DFT results

Crystal & Case & Theory & Remark & Infrared band strength per cell for out-of-plane polarisation [km/mol] \\
\hline
α-cristobalite SiO$_2$(101) surface with 4.9 single silanol groups per nm² & band of the skeletal bend at N bonded to two C, Hf and Mg (mixed with the Hf-N stretch of N bonded to two C, Hf and Mg; one mode per cell) at the reacting site after the step Mg-O-H* + Hf(NMe2)4 → Mg-O-Hf(NMe2)3* + HNMe2 (earlier: MgCp2 binds at O-H and loses Cp as CpH, then H2O replaces the grafted group's Cp with OH, releasing CpH), 1.6 nm² cell & PBEsol & not checked against measurements; the product may have lower forms & 1.9 \\